First-principles data

Calculations on HfPtS<sub>6</sub>Sn (space group P3m1) with r²SCAN+D3(BJ) yield a calculated minimum vertical band gap of 1.707 eV. Calculations on Nb<sub>3</sub>Ta<sub>4</sub>W (space group P4/mmm) (uniaxially strained by +0.8% along [100]) with DFT (PBEsol) yield a density of electronic states g(E) within roughly 0.2 eV on either side of the Fermi level of 1.225 states/eV per atom, an elastic strain energy of 0.655 meV per atom and a uniaxial tensile stress (negative in compression) of 1.538 GPa. With r²SCAN+rVV10, we obtain for Co<sub>4</sub>PtTi (space group F-43m) ((111) biaxial strain, ε = -0.5%) (remark: doubtful) a net magnetization of 1.07 μB/atom. With DFT (r2SCAN), we obtain for SrMgZn2Ga2 (space group P-3m1) an atomic volume of 20.6 Å3/atom. With AM05, we obtain for Ge<sub>2</sub>SSe<sub>2</sub>Sn (space group P-3m1) (remark: without LO-TO splitting) an ω<sub>max</sub>(Γ) of 218 cm-1. Calculations on KCN (potassium cyanide) (space group R3m) with PET-OMat-S (machine-learned potential) yield a formation energy from the elements of -0.31 eV atom⁻¹. In experiments on KCN (Fm-3m), the formation enthalpy is -0.39 eV/atom (298 K). With rev-vdW-DF2, we obtain for AgReO<sub>4</sub> (silver perrhenate) (space group I4<sub>1</sub>cd) (remark: doubtful: it includes the strain energy of another functional's geometry) a formation energy from the elements of -1.28 eV atom⁻¹. Experimentally, AgReO4 (I41/a) has a formation enthalpy of -736.38 kJ/mol. With DFT (PBEsol), we obtain for CuIn<sub>5</sub> (space group Cmmm) (in the AgIn<sub>5</sub> lattice) a calculated band gap of 0.00 eV. With hybrid DFT (HSE06), we obtain for TaV<sub>6</sub> (space group I4/mmm) a density of electronic states g(E) within roughly 0.2 eV on either side of the Fermi level of 1.179 states/eV per atom. With PET-MAD-S 1.6 (machine-learned potential), we obtain for La<sub>4</sub>Tl<sub>3</sub> (space group R-3) a frequency of the lowest Γ-point optical mode (negative values denote imaginary frequencies) of 28.51 cm-1. Calculations on TiRh4Zn2Ge (space group P4/mmm) with PET-MAD-S 1.6 (machine-learned potential) yield a bulk modulus B of 181 GPa. Calculations on Ce<sub>4</sub>IrS<sub>2</sub>Se (space group P2/m) with DFT (PBEsol) yield a net magnetization of 0.26 μB/atom.